First-principles data

1. BaMgPdCd (R3m): optB86b-vdW formation energy from the elements -0.43 eV per atom